| Compound | Symmetry | Functional | Formation energy per atom [eV per atom] |
|---|---|---|---|
| tetragonal AlBN2 | P-4m2 | PET-OMat-S (machine-learned potential) | -1.02 |
| tetragonal Cs2SrMgBi2 | P-4m2 | HSE06 | -0.68 |